FeYAsS (P4/nmm), spins alternating (100) planes by PW91 -> magnetic moment 0.00 μB/atom
FeCoPtNi (Pmmm), +1% uniaxial strain along [010] by EAM (force field) -> volume 11.7 Å³/atom
Yb (Fm-3m) by GGA-PBEsol -> density of states within about 0.2 eV of the Fermi level 2.629 states/eV per atom, mean Fermi velocity 1.177 10⁵ m/s
Co₃PdSi₄ (R3) by GGA-PBE (remark: doubtful: it includes the strain energy of another functional's geometry) -> formation energy -0.46 eV/atom
Nb₄AsP₃ (Pmm2), +1% biaxial strain in the (001) plane by PET-OMat-S (machine-learned potential) -> energy relative to the unstrained cell 3.691 meV/atom, mean in-plane stress, positive in tension 3.359 GPa
BiSb₃Se₄Te₂, isolated sheet, -0.8% biaxial strain in its plane by GGA-PBEsol -> ionization potential 5.59 eV
WNbP2Cl2 (P-6m2) by rev-vdW-DF2 -> volume 17.8 Å³/atom
TaWTe₄, isolated sheet, -2% biaxial strain in its plane by GGA-PBEsol -> mean distance to the nearest neighbour 2.729 Å, height between the outermost atoms 3.891 Å, shortest distance from W to its first shell of neighbours 2.717 Å, longest distance from W to its first shell of neighbours 2.728 Å